First-principles data

Crystal, Space group, Theory, Spin splitting between the valence band edges [eV], Onset of opposite-spin states above the bottom of the conduction band [eV]
SnMoF6, C2/m, r2SCAN+U, 0.62, 1.05